{"compound": "ZrSi2O6", "space_group": "C222", "method": "PBE", "lattice constant a [angstrom]": 5.212, "cell parameter along the b axis [angstrom]": 9.968, "lattice constant c [angstrom]": 6.040, "density ρ [g/cm^3]": 2.576, "average nearest-neighbor distance [angstrom]": 1.667, "min. O–1NN distance [angstrom]": 1.628}
{"compound": "scandium bismuth oxide (Sc3BiO6)", "space_group": "R3, rhombohedral", "system": "R3 site ordering, fraction of unlike pairs = 50%", "method": "PBEsol", "lattice constant a [angstrom]": 5.499, "lattice constant c [angstrom]": 14.35, "density ρ [g/cm^3]": 5.830, "average nearest-neighbor distance [angstrom]": 2.092}
{"compound": "In3P2As", "space_group": "Cc, monoclinic", "method": "PBEsol", "lattice constant a [angstrom]": 7.283, "cell parameter along the b axis [angstrom]": 12.62, "lattice constant c [angstrom]": 7.281, "density ρ [g/cm^3]": 5.066, "average nearest-neighbor distance [angstrom]": 2.559, "conventional unit cell angle β [degrees]": 109.4}
{"compound": "ordered Cd0.5Zn0.5O", "space_group": "P3m1, trigonal", "system": "under 10 GPa pressure", "method": "PBEsol", "lattice constant a [angstrom]": 3.265, "lattice constant c [angstrom]": 16.74, "density ρ [g/cm^3]": 6.762, "average nearest-neighbor distance [angstrom]": 1.998, "min. Zn–1NN distance [angstrom]": 1.894, "longest Zn bond length in the first coordination shell [angstrom]": 1.972}
{"compound": "dysprosium manganese carbide (DyMn2C2)", "space_group": "Fddd, orthorhombic", "method": "PBE", "lattice constant a [angstrom]": 6.191, "cell parameter along the b axis [angstrom]": 8.348, "lattice constant c [angstrom]": 8.908}
{"compound": "δ-WN", "space_group": "P-6m2, hexagonal", "system": "under biaxial strain of +1% in the (0001) plane", "method": "PBEsol", "lattice constant a [angstrom]": 2.876, "lattice constant c [angstrom]": 2.856, "density ρ [g/cm^3]": 16.06, "average nearest-neighbor distance [angstrom]": 2.190, "min. W–1NN distance [angstrom]": 2.190, "longest W bond length in the first coordination shell [angstrom]": 2.190, "observed": "unstrained WN (MoC type, hexagonal, P-6m2): a = 2.899, c = 2.832 Å; unstrained WN (hexagonal, P-6m2): density = 15940 kg/m³"}
{"compound": "HfZr2TiO8", "space_group": "Pm", "system": "-1% biaxial strain in the (010) plane", "method": "PBE", "lattice constant a [angstrom]": 5.353, "cell parameter along the b axis [angstrom]": 3.480, "lattice constant c [angstrom]": 7.555, "density ρ [g/cm^3]": 6.533, "average nearest-neighbor distance [angstrom]": 2.027, "min. Zr–1NN distance [angstrom]": 2.064}
{"compound": "W7Mo", "space_group": "P-4m2", "method": "r2SCAN", "lattice constant a [angstrom]": 5.063, "lattice constant c [angstrom]": 5.044, "density ρ [g/cm^3]": 17.76, "average nearest-neighbor distance [angstrom]": 2.601, "min. W–1NN distance [angstrom]": 2.522, "longest W bond length in the first coordination shell [angstrom]": 3.100}
{"compound": "stannite-type Cu2ZnGeSe4", "system": "under biaxial strain of +3% in the (001) plane", "method": "PBEsol", "lattice constant a [angstrom]": 5.729, "lattice constant c [angstrom]": 10.67, "density ρ [g/cm^3]": 5.509, "average nearest-neighbor distance [angstrom]": 2.406, "min. Ge–1NN distance [angstrom]": 2.438, "longest Ge bond length in the first coordination shell [angstrom]": 2.438, "observed": "unstrained Cu2ZnGeSe4 (I-42m): a = 5.606 Å (reported as stannite, Cu/Zn disorder likely, X-ray diffraction); unstrained Cu2ZnGeSe4 (stannite, I-42m): density = 5.52 g/cm³ (X-ray)"}
{"compound": "indium aluminum oxide (InAlO3)", "space_group": "Imma, orthorhombic", "system": "under biaxial strain of +2% in the (010) plane", "method": "PBE", "lattice constant a [angstrom]": 5.415, "cell parameter along the b axis [angstrom]": 7.489, "lattice constant c [angstrom]": 5.211, "density ρ [g/cm^3]": 5.965, "average nearest-neighbor distance [angstrom]": 1.981, "min. O–1NN distance [angstrom]": 1.942}
{"compound": "GeSi2O6", "space_group": "C222, orthorhombic", "system": "under biaxial strain of +1% in the (100) plane", "method": "PBEsol", "lattice constant a [angstrom]": 5.121, "cell parameter along the b axis [angstrom]": 9.175, "lattice constant c [angstrom]": 5.752, "density ρ [g/cm^3]": 2.763, "average nearest-neighbor distance [angstrom]": 1.643, "out-of-plane strain ε⊥ for the (100) orientation [%]": -0.993}
{"compound": "VSiC2", "space_group": "P3m1", "system": "-1.6% biaxial strain in the (0001) plane", "method": "PBEsol", "lattice constant a [angstrom]": 3.057, "lattice constant c [angstrom]": 10.46, "density ρ [g/cm^3]": 4.042, "average nearest-neighbor distance [angstrom]": 1.886, "min. V–1NN distance [angstrom]": 1.905, "longest V bond length in the first coordination shell [angstrom]": 1.997}